- cubic Ir3Sn7 in Im-3m, #229, Ni_Ir defect, 1-in-12 replacement: DFT-r2SCAN DOS within ~0.4 eV of EF 0.295 states/eV per atom
- tetragonal Sc3Ru2Pt in P4/mmm, #123, (101) face, 12.2 Å thick film: DFT-r2SCAN specific surface energy 2.2 J m-2
- trigonal TaSnS3Se in P3m1, #156, V_S^{0} defect (site 1 of 3), supercell of 24 atoms: rVV10 DOS within ~0.4 eV of EF 0.311 states/eV per atom
- cubic CaLaPdAu in F-43m, #216, (110) face, 7.6 Å thick film: rMS-RPBEl (remark: doubtful: it includes the strain energy of another functional's geometry) specific surface energy 0.7 J m-2
- tetragonal Ba4Pb2HfO8 in I4/mmm, #139: DFT-r2SCAN CBM effective mass 1.00 m_0
- orthorhombic ordered Hf0.6Ti0.4C in Immm, #71, (010) face, 9.0 Å thick film: DFT-r2SCAN E_vac − EF 4.1 eV
- Na5LiBi2O8 in Cmmm: DD-r²SCANH median optical transition energy E_med 7.990 eV
- Pd9Sn2Bi in P4/mmm, Pb substituting for Sn, 1 in 4: DFT-r2SCAN lattice parameter a 4.052 Å, unit-cell edge length c 12.10 Å, ⟨dNN⟩ (dopant site, 12-fold coordination) 2.868 Å, ΔV/V (per-atom volumes) 0.883 %
- tetragonal CoPt in P4/nmm, #129, (001) face, 7.2 Å thick film: MACE-MPA-0 (machine-learned potential) specific surface energy 1.5 J m-2
- 1T-PdSe2, Pd_Se^{0} defect, Se-rich case, periodic cell with 27 atoms: DFT-HSE06 (remark: doubtful: it includes the strain energy of another functional's geometry) E_f 1.1 eV
- C15 TaV2, Sb_Ta defect, 1-in-8 replacement: HISS DOS within ~0.4 eV of EF 0.735 states/eV per atom
- orthorhombic WPd4Au in Pmmm, #47, (110) face, 6.8 Å thick film: DFT-r2SCAN E_vac − EF 5.1 eV
- monoclinic LiH3NI in P2_1, #4, V_H^{0} defect (site 2 of 3), 48-site supercell, all Δμ = 0 relative to the elemental phases: rVV10 E_f 2.5 eV
- Ti4AuInC2 in P-6m2, (11-20) surface, 7.7 Å film: WC DOS within ~0.2 eV of EF 0.728 states/eV per atom
- monoclinic Au4Ag4GaSn in C2, #5: DFT-PBEsol formation energy per atom -0.1 eV/atom
- Ba2H3I in P-3m1, (11-20) surface, 6.7 Å film: HLE16 E_vac − E_CBM 1.4 eV